First-principles data

Calculations on monoclinic MgHf15Si16 (Cm) with r2SCAN meta-GGA yield a bulk modulus B0 of 152 GPa.